DFT results

When a neutral Y vacancy defect in alpha-TiY2O5 (4c site (0.14, 0.25, 0.56), under Y-rich conditions) is calculated with r²SCAN, the ΔE_f without atomic relaxation is 15.67 eV and the change in total magnetic moment is 1 μB.